formula & space group & theory & remark & result \\
\hline
BAsO$_{4}$ (100) (I$\bar{4}$) with an Al (110) (Fm$\bar{3}$m) overlayer & - & r2SCAN+rVV10 & this method failed a lab check: work of separation & work of separation 1.57 J/m² \\
Ba$_{4}$Ta$_{2}$O$_{9}$ (10$\bar{1}$0) (P6$_{3}$/m) covered by CdS (110) (F$\bar{4}$3m) & - & r2SCAN+rVV10 with HSE06 band edges & - & valence offset (film less substrate) -0.117 eV; conduction offset (film less substrate) -3.61 eV \\
MoSi2N4 on PtSe2 & - & r2SCAN+rVV10 with HSE06 band edges & this method failed a lab check: barrier for holes & hole barrier from the lower sheet into the upper 0.152 eV \\
ScSe (100) (Fm$\bar{3}$m) on a Rb$_{2}$Se (110) (Fm$\bar{3}$m) substrate & - & r2SCAN+rVV10 with HSE06 band edges & this method failed a lab check: a barrier's change between two metals on one substrate & electron barrier 0.168 eV; hole barrier 2.46 eV \\
AlInAs$_{2}$ (100) (P$\bar{4}$m2) [zincblende (110)] covered by GaAs (110) (F$\bar{4}$3m) & - & r2SCAN+rVV10 with HSE06 band edges & - & valence offset (film less substrate) 0.184 eV; conduction offset (film less substrate) 0.0920 eV \\
cubic CuBC$_{4}$N$_{4}$ (copper(I) tetracyanoborate) & P$\bar{4}$3m & DFT-r2SCAN & - & work of adhesion to Ag(001) by r2SCAN 0.07 J/m²; energy of the interface with Ag(001) by r2SCAN 1.22 J/m²; wetting ratio with Ag(001) by r2SCAN 0.03 \\
TiO$_{2}$ (101) (I4$_{1}$/amd) covered by GeO$_{2}$ (10$\bar{1}$0) (P3$_{1}$21) & - & r2SCAN+rVV10 with HSE06 band edges & - & valence offset (film less substrate) -0.837 eV; conduction offset (film less substrate) 1.00 eV \\
BiMg9In15Sn7N32 & Cm & DFT-r2SCAN & - & shear modulus 61 GPa; Young's modulus 158 GPa \\
NiSi$_{2}$ (111) (Fm$\bar{3}$m) on an InGaZnO$_{4}$ (11$\bar{2}$0) (R3m) substrate & - & r2SCAN+rVV10 with HSE06 band edges & this method failed a lab check: a barrier's change between two metals on one substrate & electron barrier -0.131 eV; hole barrier 3.12 eV \\
P42/mnm MgF2(110) on Fm-3m KCl(100) & - & r2SCAN+rVV10 with HSE06 band edges & - & valence offset (film less substrate) -3.47 eV; conduction offset (film less substrate) -0.430 eV \\
Fm-3m TaN(100) on Cmc21 Si2N2O(010) & - & r2SCAN+rVV10 & this method failed a lab check: work of separation & work of separation 2.35 J/m² \\
rhombohedral Hf$_{4}$Os$_{3}$Zn & R$\bar{3}$m & DFT-r2SCAN & - & density 16.23 g/cm³; energy above competing phases 13 meV/atom; cohesive energy 7.05 eV/atom; states at Fermi level 0.15 per eV per atom \\
cubic Zr$_{3}$NbN & Pm$\bar{3}$m & DFT-r2SCAN & - & energy of formation -0.75 eV per atom \\
interface of Ga$_{0.5625}$In$_{0.4375}$As with In$_{0.4375}$Al$_{0.4375}$Ga$_{0.125}$As grown on In$_{0.375}$Al$_{0.625}$As(001) & - & HSE06 + SOC & - & electron barrier from the first layer into the second 0.423 eV; hole barrier from the first layer into the second 0.228 eV; calculated first layer's gap 0.719 eV; calculated second layer's gap 1.37 eV \\
ZnGa$_{2}$O$_{4}$ (110) (Fd$\bar{3}$m) covered by Cu$_{3}$TaSe$_{4}$ (110) (P$\bar{4}$3m) & - & r2SCAN+rVV10 with HSE06 band edges & - & valence offset (film less substrate) 3.14 eV; conduction offset (film less substrate) 1.11 eV \\
CaI$_{2}$ (0001) (P$\bar{3}$m1) with an IrO$_{2}$ (100) (P4$_{2}$/mnm) overlayer & - & r2SCAN+rVV10 & this method failed a lab check: work of separation & work of separation 0.217 J/m² \\
SrAu$_{2}$O$_{4}$ (100) (I4$_{1}$/a) covered by ZnO (10$\bar{1}$0) (P6$_{3}$mc) & - & r2SCAN+rVV10 with HSE06 band edges & - & valence offset (film less substrate) 0.0482 eV; conduction offset (film less substrate) -0.559 eV \\
MgS (100) (Fm$\bar{3}$m) with a Ti$_{2}$O (0001) (P$\bar{3}$m1) overlayer & - & r2SCAN+rVV10 & - & shortest distance across 2.61 Å; interface dipole 2.51 eV \\
orthorhombic lanthanum gallate & Pnma & DFT-r2SCAN & - & net moment 0.00 μB per atom \\
BaI$_{2}$ (001) (Pnma) covered by TlSbTe$_{2}$ (0001) (R$\bar{3}$m) & - & r2SCAN+rVV10 with HSE06 band edges & - & valence offset (film less substrate) 2.06 eV; conduction offset (film less substrate) -1.73 eV \\
orthorhombic Ta$_{5}$B$_{6}$ & Cmmm & DFT-r2SCAN & - & energy of formation -0.83 eV per atom \\
AlGaN$_{2}$ (010) (Pmc2$_{1}$) [wurtzite (10-10)] with a Cu$_{3}$Al (001) (Pmmn) overlayer & - & r2SCAN+rVV10 & - & shortest distance across 1.90 Å; interface dipole 0.156 eV \\
GaSb (110) (F$\bar{4}$3m) with a Mo$_{2}$B (101) (I4/mcm) overlayer & - & r2SCAN+rVV10 & - & shortest distance across 2.10 Å; interface dipole -0.351 eV \\
RuO$_{2}$ (100) (P4$_{2}$/mnm) on a ZrO$_{2}$ (100) (P4$_{2}$/nmc) substrate & - & r2SCAN+rVV10 with HSE06 band edges & this method failed a lab check: a barrier's change between two metals on one substrate & electron barrier 3.28 eV; hole barrier 2.41 eV \\